DFT results

ZrIn2ZnN4 (space group I-4); PBEsol0; theoretical band gap 3.18 eV
cubic titanium trialuminide; GGA-PBEsol; atomic volume 15.4 Å³/atom
AlKRb2F6 (space group P-3m1); GGA-PBEsol; static dielectric constant κ 5.3
Zn4Mg2Se3Te3 (space group P3m1); PET-OMAD-S (machine-learned potential); bulk modulus B 49 GPa
MgBi4O8 (space group P-1); GGA-PBEsol (remark: without LO-TO splitting); top zone-centre optical mode 526 cm⁻¹
In3Al3NP5 (space group P3m1), +1% uniaxial strain along [1-100]; GGA-PBEsol (remark: without LO-TO splitting); top zone-centre optical mode 510 cm⁻¹
Au2NaCs3AsP (space group Pm); GGA-PBEsol (remark: doubtful: it relaxed to a cell whose proportions differ from the given one's by over 8%); average electron effective mass 0.43 m₀
YBaSe2F (space group P4/mmm), -1% biaxial strain in the (001) plane; GGA-PBEsol; static dielectric constant κ 30.6
GaIn2PSb2 (space group P3m1); r²SCAN; atomic volume 29.8 Å³/atom
galena (lead(II) sulfide), +1% uniaxial strain along [110]; r²SCAN; frequency of the lowest Γ-point optical mode (negative values denote imaginary frequencies) 18.41 cm⁻¹
Zn2La3 (space group I4/mmm); r²SCAN; atomic volume 28.7 Å³/atom
MoVP2 (space group Pmc21), 2 + 2 superlattice; PBEsol+DMFT; largest local d moment surviving at long times in the paramagnet 0.171 Bohr magnetons; largest instantaneous d-shell magnetic moment 1.825 Bohr magnetons; effective mass enhancement 1.175